Task: estimate the HSE06 on r2SCAN geometries result for an In atom (neighbours O at 2.07, 2.10, 2.17 and 2.21 Å; H at 1.82 Å; nearest metal Zn at 3.13 Å; 1.82 Å from the defect) at an O vacancy holding two H (charge 0; as two H on metals; the missing O was bonded to 1 In and 3 Zn; nearest metals In at 2.0 Å, Zn at 2.1 Å, Zn at 2.1 Å, Zn at 2.3 Å and In at 3.3 Å) in amorphous indium zinc oxide with an atomic In:Zn ratio of 1:3 (remark: such values missed their lab check, which had only other elements; a learned potential made the glass; the sign means little, as η is near 1).
Answer: ¹¹⁵In quadrupolar coupling constant C_Q -186 MHz and asymmetry ηQ of the quadrupole coupling tensor 0.98

Task: estimate the r²SCAN result for an In atom (bonded to 6 O at 2.05 to 2.52 Å) in amorphous indium zinc oxide with an atomic In:Zn ratio of 2:1 (defect-free, quenched sample 5) (remark: such values missed their lab check, which had only other elements; a learned potential made the glass).
Answer: ¹¹⁵In quadrupolar coupling constant C_Q -185 MHz and asymmetry ηQ of the quadrupole coupling tensor 0.79

Q: What does r²SCAN give for an In atom (bonded to 6 O at 2.04 to 2.41 Å) in amorphous In-Ga-Zn oxide (In:Ga:Zn = 1:2:1) (defect-free, quenched sample 8) (remark: such values missed their lab check, which had only other elements; a learned potential made the glass)?
A: The ¹¹⁵In quadrupolar coupling constant C_Q is -313 MHz and the asymmetry ηQ of the quadrupole coupling tensor is 0.50.

Q: What does r²SCAN give for an In atom (bonded to 4 O and 1 H; to 4 O without the defect; 1.94 Å from the defect) at interstitial H (charge -1; as H on metal; nearest metals In at 1.8 Å, In at 1.9 Å, In at 2.1 Å, Zn at 3.1 Å and In at 3.4 Å) in amorphous In-Zn oxide (In:Zn = 5:1) (remark: such values missed their lab check, which had only other elements; a learned potential made the glass; the structure isn't a minimum in HSE06; usually not the lowest form at this charge)?
A: The ¹¹⁵In quadrupolar coupling constant C_Q is -188 MHz and the asymmetry ηQ of the quadrupole coupling tensor is 0.72.